First-principles data

When Ni5GeSb (P4/mmm) is calculated with r2SCAN meta-GGA, the plasma frequency ω_p is 3.65 eV, the Fermi velocity v_F (rms) is 3.67 ×10⁵ m/s, the ρλ is 14.6 ×10⁻¹⁶ Ω m², the minimum unscreened plasma frequency is 3.55 eV, the largest principal plasma frequency is 3.70 eV and the resistivity scaling figure of merit ρλ for the best axis is 14.3 ×10⁻¹⁶ Ω m².